r²SCAN+rVV10 gives the band of the Si-F stretch of F bonded to Si (4 modes per cell) on amorphous SiO2 with 4.1 F atoms/nm² (1.5 nm² cell) (remark: not checked against measurements; one small patch, and a learned potential made the glass) an infrared band strength per cell for out-of-plane polarisation of 150 km/mol.